{"compound": "amorphous SiO₂ with 4.1 OH/nm²", "system": "H2 adsorbed on a full inhibitor layer of butylphosphonic acid (bound by BuPO3H2 + OH* → PC4H10O3* + H2O; 3.4 per nm²), 1.45 nm² surface unit cell", "method": "transition-state theory on HSE06-D3(BJ)//r2SCAN+rVV10", "remark": "r2SCAN+rVV10 missed its lab check on layers' densities and losses; one patch of a glass that a learned potential made; the slab has a lower form", "log10 of the rate constant of molecular desorption in s⁻¹ (150 °C)": 12.7, "log10 of the rate constant of molecular desorption in s⁻¹ (250 °C)": 12.9, "log10 of the rate constant of molecular desorption in s⁻¹ (350 °C)": 12.9, "log10 of the rate constant of molecular desorption in s⁻¹ (450 °C)": 12.9}